{"compound": "the aqueous cleavage of the Ti-O bond of Ti(OH)3-OSi(OH)3 (a cluster model of a silicate of Ti) by HF with H3O⁺", "system": "3 further explicit waters, etchant at 1 mol/L, its parts already together, a path on which the metal first binds the new group", "method": "r2SCAN-D4/SMD//B3LYP-D4", "remark": "this method missed its lab check; in ωB97M-V/SMD it lies below a neighboring minimum, so is no barrier from that side; includes the metal's uptake of water; the metal may hold too few waters; forms with a further bridge, which can be much lower, were left out", "Gibbs energy of the first transition state relative to the separated reactants (Ti-F forms and H transfer, 25 °C) [kJ/mol]": -14.0}